Simulation summary

Formula & Symmetry & Theory & Result \\
\hline
La$_3$Ni$_2$Au$_4$ & C2/m & r2SCAN & minimum nickel–gold bond distance d$_{min}$ 2.53 angstrom; minimum lanthanum–nickel bond distance d$_{min}$ 3.12 angstrom; minimum lanthanum–gold bond distance d$_{min}$ 3.16 angstrom \\
KLa5Te8 & I-4 & r2SCAN+rVV10 & minimum lanthanum–tellurium bond distance d$_{min}$ 3.23 angstrom; minimum potassium–tellurium bond distance d$_{min}$ 3.36 angstrom \\
MgNbNi4 & F-43m & r2SCAN & d$_{NN}$(Ni–Ni) 2.37 angstrom; minimum magnesium–nickel bond distance d$_{min}$ 2.78 angstrom; minimum niobium–nickel bond distance d$_{min}$ 2.78 angstrom \\
tin ditelluride & I-42d & r2SCAN+rVV10 & minimum tin–tellurium bond distance d$_{min}$ 2.77 angstrom \\
Mg$_8$Au$_3$Sn$_2$ & Cmmm & r2SCAN & minimum magnesium–gold bond distance d$_{min}$ 2.80 angstrom; minimum magnesium–tin bond distance d$_{min}$ 2.86 angstrom \\
Y3Mg3IrPtCu & P-6 & r2SCAN & minimum magnesium–copper bond distance d$_{min}$ 2.68 angstrom; minimum magnesium–iridium bond distance d$_{min}$ 2.86 angstrom; minimum magnesium–platinum bond distance d$_{min}$ 2.86 angstrom; minimum yttrium–iridium bond distance d$_{min}$ 2.94 angstrom \\
C$_{12}$H$_{18}$NiO$_4$ & P-1 & r2SCAN+rVV10 & minimum hydrogen–carbon bond distance d$_{min}$ 1.09 angstrom; minimum carbon–oxygen bond distance d$_{min}$ 1.28 angstrom; d$_{NN}$(C–C) 1.40 angstrom; minimum nickel–oxygen bond distance d$_{min}$ 1.82 angstrom \\
C$_{20}$H$_{20}$N$_4$O$_{18}$Tb$_2$ & P-1 & r2SCAN+rVV10 & minimum terbium–oxygen bond distance d$_{min}$ 2.29 angstrom \\
Ti$_5$Fe$_4$Co & P4/mmm & r2SCAN & minimum titanium–iron bond distance d$_{min}$ 2.55 angstrom; minimum titanium–cobalt bond distance d$_{min}$ 2.59 angstrom \\
Sn$_5$As$_4$S & I4/mmm & r2SCAN & minimum tin–arsenic bond distance d$_{min}$ 2.86 angstrom; minimum tin–sulfur bond distance d$_{min}$ 2.87 angstrom \\
Pd$_8$PtTe$_2$ & C2/m & r2SCAN & minimum palladium–tellurium bond distance d$_{min}$ 2.61 angstrom; minimum palladium–platinum bond distance d$_{min}$ 2.74 angstrom \\
Sr2Ni3RhSn4 & P-4m2 & r2SCAN & minimum nickel–tin bond distance d$_{min}$ 2.59 angstrom; minimum rhodium–tin bond distance d$_{min}$ 2.61 angstrom; minimum strontium–tin bond distance d$_{min}$ 3.40 angstrom \\